First-principles data

Crystal; Space group; System; Functional; Near-Fermi-level density of states (DOS, window half-width ≈ 0.2 eV) [states/eV per atom]; Strain energy [meV atom⁻¹]; Uniaxial stress (tension positive) [GPa]
Fe₂ThSi₂; No. 139; uniaxial strain ∥ [100]: -3.6%, transverse dimensions constant; PBEsol; 0.633; 17.58; -10.46